Task: estimate the HSE06 result for a C vacancy paired with B replacing C in 4H-SiC (space group P63mc) (on the quasi-cubic site of C and the quasi-cubic site of C, net spin 0 μB at charge +1 and 1 μB at charge 0) (remark: such values missed their lab check).
Answer: emission width at 0 K (electron capture at charge +1) 0.34 eV and emission width at 0 K (hole capture at charge 0) 0.42 eV

Task: estimate the CCSD(T)//ωB97X-D3(BJ) result for gaseous ZrF4(NH3) (name: amminetetrafluorozirconium) (remark: not checked against measurements; the ion is at best metastable).
Answer: anion vertical detachment energy 0.85 eV